Simulation summary

formula  space group  functional  remark  result
IrCoYb<sub>2</sub>O<sub>6</sub>  C2/m, No. 12  r2SCAN+U  -  nearest-neighbour Ir–O distance 1.99 Å; nearest-neighbour Co–O distance 2.00 Å; nearest-neighbour Yb–O distance 2.21 Å
PuNpAc<sub>2</sub>N<sub>6</sub>  P2<sub>1</sub>/c, No. 14  r²SCAN  -  formation energy per atom -1.42 eV per atom
Zn<sub>3</sub>RuLa<sub>2</sub>  R-3m, No. 166  r²SCAN  -  colour parameter L* 82; CIELAB a* (+ red, − green) -1; CIELAB b* 0.00; chroma in the CIE L*a*b* colour space 1
GaZnCa<sub>2</sub>  P4/mmm, No. 123  r²SCAN  -  position of the reflectivity dip 530 nm; reflectance at the dip minimum 52 %
RuNbTi<sub>2</sub>  P4/mmm, No. 123  r²SCAN  -  nearest-neighbour Ti–Ru distance 2.65 Å; nearest-neighbour Ti–Nb distance 2.86 Å
Ca2PtN2  I4/mmm  r²SCAN  -  elastic constant C<sub>11</sub> 148 GPa; elastic constant C<sub>12</sub> 51.4 GPa; elastic constant C<sub>13</sub> 50.8 GPa; elastic constant C<sub>33</sub> 272 GPa; elastic constant C<sub>44</sub> 44.3 GPa; elastic constant C<sub>66</sub> 63.1 GPa
Ag<sub>2</sub>BaO<sub>2</sub>  I4<sub>1</sub>/amd, No. 141  r²SCAN  -  band gap pressure coefficient 3.1 meV/GPa; calculated V(dE_g/dV) -0.18 eV; calculated dE_g^dir/d ln V -0.18 eV; hydrostatic bulk modulus 59.2 GPa
TmTl<sub>2</sub>NaF<sub>6</sub>  C2/m, No. 12  HSE  4f levels left out  calculated E<sub>g</sub> (direct) 5.56 eV; calculated band gap in the presence of spin-orbit coupling 5.37 eV; calculated smallest direct gap including spin–orbit coupling (SOC) 5.37 eV
Cm2GeBr2  P-3m1  r2SCAN+rVV10 shifted to the HSE06 gap  -  ordinary index n<sub>o</sub> at 589 nm (E ⊥ c) 1.98; c-axis refractive index at 589 nm 3.25
Cs4U(SCN)8  P4/n  r2SCAN+rVV10  -  effective mass of electrons in the (001) plane 16 mₑ
RbNTeO3F4  P-1  r²SCAN  -  electron effective mass at 24° from [1−1−1] 11 mₑ; electron effective mass at 23° from [11−1] 22 mₑ; electron effective mass at 20° from [1−11] 25 mₑ
BiEuRa<sub>2</sub>O<sub>6</sub>  C2/m, No. 12  r²SCAN  -  m<sub>e</sub>* (10° from a*) 4.6 mₑ; electron effective mass along b 9.2 mₑ; electron mass 10° off the c-axis 9.5 mₑ
WMn<sub>2</sub>MgO<sub>6</sub>  P2<sub>1</sub>/c, No. 14  r2SCAN+U  -  Bader volume averaged over Mg sites 4.6 Å3; Bader volume averaged over Mn sites 10.0 Å3; Bader volume averaged over W sites 8.3 Å3; Bader volume averaged over O sites 12.4 Å3
Gd<sub>2</sub>GeAt<sub>2</sub>  R-3m, No. 166  r2SCAN+rVV10  -  effective hole mass parallel to the ab plane 0.69 mₑ; c-axis hole effective mass 6.2 mₑ
RhCu<sub>3</sub>K<sub>2</sub>F<sub>12</sub>  P-1, No. 2  r2SCAN+U  -  nearest-neighbour Rh–F distance 1.88 Å; nearest-neighbour Cu–F distance 1.89 Å; nearest-neighbour K–F distance 2.62 Å
PdCo<sub>2</sub>Ti  P4/mmm, No. 123  r²SCAN  -  V<sub>zz</sub>(Ti) 0.18 ×10²¹ V/m²; electric field gradient asymmetry η at the titanium nucleus 0.00; absolute value of the nuclear quadrupole coupling constant of titanium 1.07 MHz; max. NQR freq. (Ti) 0.229 MHz; V<sub>zz</sub>(Co) 4.50 ×10²¹ V/m²; electric field gradient asymmetry η at the cobalt nucleus 0.09